DFT results

## zinc monoxide, uniaxial strain ∥ [0001]: +1.5%
DFT (PBEsol) results
second-order elastic constant C$_{33}$: 227.7 GPa
second-order elastic constant C$_{44}$: 34.98 GPa
energy difference ΔE with respect to the unstrained lattice: 0.988 meV atom⁻¹
uniaxial normal stress (compression negative): 2.239 GPa
Poisson's ratio (Hill): 0.371
v$_L$ (polycrystal): 5.881 km s⁻¹
expt.: unstrained ZnO (P63mc): Poisson's ratio = 0.348 (ceramic, 298 K, 1.8% porosity), longitudinal speed of sound = 6350 m/s; unstrained ZnO (hexagonal (6mm), P63mc): C44 = 42.5 GPa (single crystal); unstrained ZnO (zincite, P63mc): C33 = 210.9 GPa (single crystal, 298 K)